Calculated properties

formula, symmetry, method, adsorption energy of H by RPBE [eV], adsorption energy of OH by RPBE [eV], adsorption energy of H less that of OH by RPBE [eV]
312 MAX phase Ti3GeC2(10-10) surface, -, RPBE, 0.07, -0.906, 0.97
Ta3C2(01-17) surface, P-3m1, RPBE, -1.10, -1.822, 0.72